Simulation summary

| crystal | symmetry | case | method | remark | result |
|---|---|---|---|---|---|
| MgTiNi2Bi2 | R3m | - | GGA-PBE | - | lowest optical phonon at the zone centre (negative if imaginary) 72.27 cm⁻¹ |
| ordered Mg₀.₅Cd₀.₅Te | P3m1 | (112̄0) surface, d_slab = 6.9 Å | PBE0@PBE | - | calculated smallest direct gap 3.641 eV |
| HfSSe | P3m1 | 2D sheet, 4-layer slab | GGA-PBE | doubtful | electron affinity 5.24 eV |
| rutile GeO₂ | P4₂/mnm | (101) surface, d_slab = 4.8 Å | LDA | - | surface energy 1.45 J/m² |
| C₂Hf₅N₃ | I4/mmm | (110) surface, d_slab = 4.5 Å | GGA-PBEsol | - | calculated band gap 0.00 eV |
| ordered ZrAs₁.₅P₀.₅ | Pm | - | GGA-PBE | - | bulk modulus 114 GPa |
| Zintl phase InNa | - | (001) surface, d_slab = 5.6 Å | GGA-PBE | - | density of states within about 0.2 eV of the Fermi level 0.629 states/eV per atom |
| Na₂OSb₂Ti₂ | I4/mmm | neutral sodium-site vacancy, 35-atom supercell, referenced to the pure elements | LDA | doubtful: it includes the strain energy of another functional's geometry | formation energy 1.22 eV |